At the r²SCAN level, NiIrAs6 in C2/m shows a Ni 3d orbital occupancy per atom of 8.8, an occupied Ni 3d band centre relative to E<sub>F</sub> of -3.09 eV, an Ir 5d orbital occupancy per atom of 7.9, an occupied Ir 5d band centre relative to E<sub>F</sub> of -3.89 eV, an As 4s orbital occupancy per atom of 1.7 and an occupied As 4s band centre relative to E<sub>F</sub> of -11.74 eV.
According to r²SCAN, GaTaZrC in P-6m2, #187 has a closest Ta–C contact distance of 2.19 Å, a closest Zr–C contact distance of 2.28 Å, a closest Ta–Ga contact distance of 2.81 Å and a closest Zr–Ga contact distance of 2.94 Å.